DFT results

| formula | symmetry | system | functional | remark | result |
|---|---|---|---|---|---|
| Ge6Si5Ta | C222 | - | r²SCAN | - | density 4.733 g/cm³; mean distance to the nearest neighbour 2.420 Å; lattice constant a 5.580 Å; lattice constant b 16.97 Å; lattice constant c 5.610 Å; mean distance from the Ta site to its 4 nearest neighbours 2.523 Å |
| O6SnSrTi2 | R3 | at 4 GPa | HSE06 | - | theoretical smallest direct gap 3.191 eV |
| AlGaRh2Ti2 | P-6m2 | - | MACE-MPA-0 (machine-learned potential) | - | lowest optical phonon at the zone centre (negative if imaginary) -95.90 cm⁻¹ |
| Ag9NiTa2 | P4/mmm | on the lattice of Ta2Pt9Ni | PBEsol | - | elastic constant C13 224.6 GPa; elastic constant C33 239.6 GPa; elastic constant C44 75.66 GPa; Poisson's ratio (Hill average) 0.435 |
| S2Se4W2Zr | P3m1 | - | rev-vdW-DF2 | - | volume 21.4 Å³ per atom |
| LaNiBi2 | P4/nmm | - | MACE-MPA-0 (machine-learned potential) | without LO-TO splitting | highest zone-center phonon frequency 138 cm⁻¹ |
| AlIrLu | P-62m | -3.6% biaxial strain in the (0001) plane, other dimensions held | PBEsol | without LO-TO splitting | highest zone-center phonon frequency 392 cm⁻¹ |
| AgC2Li | P-6m2 | - | HSE12 | - | theoretical smallest direct gap 3.761 eV; hole mass (harmonic mean over directions) 1.217 m_e |